First-principles data

At the r2SCAN level, an In atom (neighbours O at 2.00, 2.10, 2.20, 2.22 and 2.30 Å; nearest metal In at 3.18 Å; 2.34 Å from the defect) at an O vacancy (charge +1; the missing O was bonded to 3 In and 1 Ga; nearest metals Ga at 1.9 Å, In at 2.3 Å, In at 2.5 Å, In at 2.8 Å and In at 3.5 Å) in amorphous In-Ga-Zn oxide (In:Ga:Zn = 10:1:1) (remark: not checked against measurements; a learned potential made the glass; this method's Ga and In couplings were 30 to 70% too small in two measured radicals; the isotropic part lacks core polarization; this form is never the stable one in HSE06) shows an isotropic ¹¹⁵In hyperfine coupling of 163 MHz, a principal ¹¹⁵In hyperfine value (smallest in size) of 140 MHz, a principal ¹¹⁵In hyperfine value (middle in size) of 145 MHz and a principal ¹¹⁵In hyperfine value (largest in size) of 203 MHz. At the transition-state theory on r²SCAN+rVV10 level, the reaction OH* + ethanedithiol → C2H5S2* + H2O (ethanedithiol = 1,2-ethanedithiol) on methylated amorphous SiO2 (a model of SiOCH), with 2.8 Si-CH3 and 1.4 OH per nm² (1.45 nm² cell, gas at 10 Pa) (remark: this method missed its lab check on sticking probabilities; a lower path may exist; one patch of a glass that a learned potential made; the slab may have a lower form; with estimated vibrations) shows a Arrhenius activation energy of the reaction from the adsorbed state (250 °C) of 1.69 eV, a log10 of the prefactor of the reaction from the adsorbed state in s⁻¹ (250 °C) of 11.8, a log10 of the rate constant of the reaction from the adsorbed state in s⁻¹ (250 °C) of -4.4, a log10 of the reverse rate constant in s⁻¹ (250 °C) of 3.9 and a log10 of the reaction probability per collision (250 °C) of -14.2.